{"formula": "InPt5", "case": "(010)-oriented film, about 12 Å thick, with Ni for the outermost Pt", "xc": "HSE06", "net spin moment [μ_B/atom]": 0.35}